Calculated properties

Pt₄RhFe (No. 38), on the lattice of FeRhNi4 by DFT (PBEsol) => mean distance to the nearest neighbour 2.477 Å, mean distance from the Pt site to its 12 nearest neighbours 2.513 Å
SiSn (No. 156) by DFT-LDA => volume 26.7 Å³/atom